First-principles data

Hf(OMe)4 adsorbed on amorphous SiO2 with 4.1 OH per nm² (not dissociated, surface concentration 0.69E14 cm-2) was studied in r²SCAN+rVV10 (remark: one small patch, and a learned potential made the glass; the surface is metastable, as it has a lower form), where its length of the shortest adsorbate-to-surface Hf-O bond equals 2.35 Å, its length of the shortest adsorbate-to-surface O-Si bond equals 1.88 Å, its shortest O-H···O hydrogen bond length, from surface H to acceptor O equals 1.76 Å, its largest change in Hf–O bond distance upon adsorption equals 0.184 Å and its largest change in C–O bond distance upon adsorption equals 0.040 Å.
Within rev-vdW-DF2, Hf(OMe)4 adsorbed on TiN(111), with a full layer of O in the places of the next N, and H on one O in three (not dissociated, surface concentration 1.08E14 cm-2) (remark: an idealized termination) is found to have a length of the shortest adsorbate-to-surface Hf-O bond of 2.19 Å.